Simulation summary

At the HSE06 at r2SCAN's lattice level, a N_i-O_i pair in Si (silicon) (charge +1, Cs symmetry, local vibrational mode: the 3rd highest of 6) shows a harmonic wavenumber for a supercell of 64 lattice sites with single-k-point sampling of 728 cm⁻¹.
According to PBEsol, the band of the O-H stretch of weakly hydrogen-bonded OH bonded to Si (one mode per cell) at the reacting site after the step O-H* + SiMe3Cl → O-SiMe3* + HCl on a-SiO2 (4.1 OH/nm²) (1.5 nm² cell) (remark: such values missed their lab check in r2SCAN+rVV10; one small patch, and a learned potential made the glass; the product may have lower forms) has a harmonic vibrational wavenumber ν̃ of 3579 cm⁻¹.